DFT results

[MS1] cubic FeNaFr2Cl6 in Fm-3m, No. 225, magnesium substitutional on iron, substituted fraction x = 1/4: net spin magnetic moment per cell = 14 μB, maximum spin magnetic moment on a single atom = 3.939 μB
[r2SCAN] 2H-CuScO2 in P6_3/mmc, No. 194, chromium substitutional on scandium, x_Cr = 12.5%: net spin magnetic moment per cell = 3 μB, maximum spin magnetic moment on a single atom = 2.623 μB
[r2SCAN] monoclinic TiCaGeO5 in C2/c, No. 15, gallium substitutional on germanium, substituted fraction x = 1/4: net spin magnetic moment per cell = 1 μB, maximum spin magnetic moment on a single atom = 0.284 μB
[LDA] orthorhombic barium disilicide in Pnma, No. 62, sodium substitutional on silicon (site 2 of 3), substituted fraction x = 1/16 (remark: doubtful: the moment doesn't fit the electron count, so bands are partly filled on this k-mesh): net spin magnetic moment per cell = 0.699 μB, maximum spin magnetic moment on a single atom = 0.061 μB
[MS0] triclinic Bi2MnS4 in P-1, No. 2, antimony substitutional on manganese (site 2 of 2), substituted fraction x = 1/4 (remark: not the ground state; doubtful: the moment doesn't fit the electron count, so bands are partly filled on this k-mesh): net spin magnetic moment per cell = 14.92 μB, maximum spin magnetic moment on a single atom = 4.453 μB
[PBEsol] tetragonal germanium diselenide in I-42d, No. 122, palladium substitutional on germanium, substituted fraction x = 1/16: net spin magnetic moment per cell = 2 μB, maximum spin magnetic moment on a single atom = 0.365 μB
[r2SCAN] monoclinic Ga4In3P5As2 in Cm, No. 8, neutral fluorine interstitial, 42-atom simulation cell (remark: doubtful): net spin magnetic moment per cell = 0.332 μB, maximum spin magnetic moment on a single atom = 0.057 μB
[PBEsol] fergusonite yttrium niobate, nickel substitutional on niobium, substituted fraction x = 1/4: net spin magnetic moment per cell = 1 μB, maximum spin magnetic moment on a single atom = 0.328 μB
[HISS] trigonal VW3S7Se in P3m1, No. 156, neutral missing tungsten atom (site 3 of 3), 36-atom simulation cell: net spin magnetic moment per cell = 4.054 μB, maximum spin magnetic moment on a single atom = 1.189 μB
[SOGGA] orthorhombic SnLa2O5 in Pbam, No. 55, phosphorus substitutional on oxygen (next to 4 La), substituted fraction x = 1/20: net spin magnetic moment per cell = 0.999 μB, maximum spin magnetic moment on a single atom = 0.286 μB
[HSE06] orthorhombic barium indate in Ima2, No. 46, zinc substitutional on indium (6-fold site), substituted fraction x = 1/8 (remark: doubtful): net spin magnetic moment per cell = 0.500 μB, maximum spin magnetic moment on a single atom = 0.114 μB
[PBEsol] rhombohedral Al8PAs7 in R3, No. 146, neutral phosphorus self-interstitial, 64-atom simulation cell: net spin magnetic moment per cell = 0.957 μB, maximum spin magnetic moment on a single atom = 0.127 μB